{"compound": "CdHg4Se3STe", "space_group": "#20", "system": "+1% biaxial strain in the (010) plane", "method": "DFT (r2SCAN)", "energy relative to the unstrained cell [meV/atom]": 0.708, "mean in-plane stress, positive in tension [GPa]": 0.381}
{"compound": "Pb4S3Te", "space_group": "C2/c", "method": "hybrid DFT (HSE06)", "theoretical smallest direct gap [eV]": 0.801}
{"compound": "Sc2Y2GaAs5", "space_group": "#166", "method": "DFT (r2SCAN)", "density [g/cm³]": 5.388, "mean distance to the nearest neighbour [Å]": 2.771, "lattice constant a [Å]": 3.956, "lattice constant c [Å]": 48.57, "mean distance from the As site to its 6 nearest neighbours [Å]": 2.801}
{"compound": "TiFePb", "space_group": "P63/mmc", "method": "PET-OMat-S (machine-learned potential)", "remark": "not the ground state", "volume [Å³/atom]": 17.2}
{"compound": "Mo2MnNi2Al10", "space_group": "Cm", "method": "DFT-PBE", "theoretical gap between filled and empty bands at the mesh's k-points, which can be wider than the band gap (0 if under 0.1 eV) [eV]": 0.00}
{"compound": "MnFe3Al2", "space_group": "Cmmm", "system": "at 4 GPa", "method": "DFT-PBEsol", "density of states within about 0.2 eV of the Fermi level [states/eV per atom]": 1.048, "spin polarisation near the Fermi level [%]": 41.08, "largest spin moment on one atom [μB]": 1.598}
{"compound": "SrRhCl6", "space_group": "#166", "method": "DFT-PBEsol", "volume [Å³/atom]": 26.5}
{"compound": "Li4CaBi2", "space_group": "#166", "method": "DFT (r2SCAN)", "mean electron effective mass [m_e]": 0.34}
{"compound": "Bi9Se4S2", "space_group": "#2", "method": "BEEF-vdW", "density of states within about 0.4 eV of the Fermi level [states/eV per atom]": 0.403}
{"compound": "K3FeO4", "space_group": "#139", "method": "DFT (LDA)", "remark": "doubtful: it includes the strain energy of another functional's geometry", "formation energy [eV/atom]": -1.56}
{"compound": "Heusler VFe2Al", "system": "+1% biaxial strain in the (001) plane", "method": "DFT-PBEsol", "volume [Å³/atom]": 11.4}
{"compound": "Ta7Au6", "space_group": "R-3m", "method": "EAM (force field)", "shear modulus (Hill average) [GPa]": 34.21, "Young's modulus (Hill average) [GPa]": 96.57, "elastic constant C11 [GPa]": 261.2, "elastic constant C12 [GPa]": 164.8, "elastic constant C13 [GPa]": 142.3, "elastic constant C33 [GPa]": 226.5}
{"compound": "LaMnAl", "space_group": "Imma", "method": "PBEsol+DMFT", "largest lasting moment of a d shell in the paramagnet [μB]": 3.272, "largest instantaneous moment of a d shell [μB]": 3.487}
{"compound": "Hg3Zn2S5", "space_group": "I-4m2", "system": "+0.5% uniaxial strain along [001]", "method": "Stillinger-Weber (force field)", "volume [Å³/atom]": 22.9}
{"compound": "TaCo4Ge6", "space_group": "#121", "method": "DFT-PBEsol", "theoretical band gap [eV]": 0.00}
{"compound": "Hf4Mo", "space_group": "#12", "method": "vdW-DF-cx", "remark": "doubtful: it includes the strain energy of another functional's geometry", "formation energy [eV/atom]": 0.04}